First-principles data

Within SevenNet-l3i5 (machine-learned potential), InNaRb2Br4 (P2/m) (remark: without LO-TO splitting) is found to have an ω_max(Γ) of 105 cm⁻¹.
Ag4KCsRb2Se4 (C2/m) (using the Rb2CsKAg4Te4 cell parameters) was studied in DSH, where its calculated E_gap equals 1.48 eV.